## VCo3 [Pm-3m], Pt substituting for Co, 1 in 24
DFT-r2SCAN results
DOS within ~0.4 eV of E_F: 0.787 states/eV per atom

## HfScP2 [I41/amd], molybdenum atom occupying a hafnium lattice site (MoHf), on 1 of 8 sublattice sites
DFT-PBEsol results
DOS within ~0.4 eV of E_F: 0.329 states/eV per atom

## Ni7Ca3Si2 [C2/m], yttrium atom occupying a calcium lattice site (YCa) (16-fold site), on 1 of 9 sublattice sites
BEEF-vdW results
DOS within ~0.4 eV of E_F: 0.553 states/eV per atom

## PdCa6Sb2 [P-62m], arsenic atom occupying an antimony lattice site (AsSb), on 1 of 6 sublattice sites
rMS-RPBEl results
DOS within ~0.4 eV of E_F: 0.561 states/eV per atom

## Pd2SbTe3 [P-3]
DFT-r2SCAN results
DOS within ~0.4 eV of E_F: 0.443 states/eV per atom

## PbZn3S4 [Pm-3m]
DFT-HSE06 results
DOS within ~0.4 eV of E_F: 0.118 states/eV per atom

## ZnMn4N3 [P63/mmc], oxygen atom occupying a nitrogen lattice site (ON) (site 1 of 2), 16.7% O-doped
SCAN+rVV10 results
DOS within ~0.4 eV of E_F: 0.492 states/eV per atom
spin polarization near E_F: 13.00 %
total magnetic moment per cell: 29.32 Bohr magnetons
highest spin magnetic moment among all atomic sites: 3.910 Bohr magnetons

## Ti3Te [P1], Cl substituting for Te, 1 in 8
DFT-r2SCAN results
DOS within ~0.4 eV of E_F: 0.796 states/eV per atom